First-principles data

At the r²SCAN level, the Be-P pair (Beᵢ–P_N) in alpha-GaN (charge +2, atom: P with 4 Ga at 2.20 to 2.23 Å, part of the defect) shows a net Bader charge on P in the ground state of -1.05 e.